Simulation summary

When Sc₂Fe₃Al [P6₃/mmc] is calculated with r²SCAN (remark: doubtful; without LO-TO splitting), the highest-frequency Γ mode without LO–TO splitting is 346 cm^-1.
When Au₃In₄Bi₃ [P3m1] is calculated with PET-MAD-S 1.6 (machine-learned potential) (remark: without LO-TO splitting), the highest-frequency Γ mode without LO–TO splitting is 136 cm^-1.
We ran GGA-PBEsol on Ni₆Ge₂Si [P-62m] (remark: without LO-TO splitting) and found that its highest-frequency Γ mode without LO–TO splitting is 399 cm^-1.
We ran MACE-MPA-0 (machine-learned potential) on Cs₂VCl₄Br₂ [I4/mmm] (remark: without LO-TO splitting) and found that its highest-frequency Γ mode without LO–TO splitting is 309 cm^-1.
When BaMnAs₂O₈ [C2/m] is calculated with PET-OMat-S (machine-learned potential) (remark: not the ground state; without LO-TO splitting), the highest-frequency Γ mode without LO–TO splitting is 862 cm^-1.
When Sc₂NO [C2/c] is calculated with SevenNet-l3i5 (machine-learned potential) (remark: without LO-TO splitting), the highest-frequency Γ mode without LO–TO splitting is 489 cm^-1.
When K₂HgCl₄ [C2/m] is calculated with MACE-MPA-0+D3(BJ) (machine-learned potential) (remark: without LO-TO splitting), the highest-frequency Γ mode without LO–TO splitting is 261 cm^-1.
When CaZnAsCl [R-3m] is calculated with PET-OMAD-S+D3(BJ) (machine-learned potential) (remark: without LO-TO splitting), the highest-frequency Γ mode without LO–TO splitting is 281 cm^-1.